Calculated properties

compound  space group  case  functional  V/N [Å3/atom]
FeRh3Al2  P4/mmm  -0.8% biaxial strain in the (001) plane  GGA-PBEsol  13.0
hexagonal Co-Ni-Ag compound CoNiAg2  P-6m2  -  EAM (force field)  14.4
monoclinic Ir-Ni compound Ir8Ni3  C2/m  at 2.5 GPa  SOGGA11  13.5
tetragonal yttrium nickel aluminum germanide (Y2NiAl4Ge2)  I4/mmm  -1.2% biaxial strain in the (110) plane  r²SCAN  18.0
Pt2Cu4Al9  P-3m1  -  GGA-PBEsol  15.1
cubic cerium iridium boride (CeIr3B)  Pm-3m  -  SevenNet-l3i5 (machine-learned potential)  15.7
monoclinic magnesium mercury selenide (MgHgSe2)  C2/m  -  PET-OMat-S (machine-learned potential)  22.9
BaSr2ZnTe4  P2/m  -  GGA-PBEsol  35.1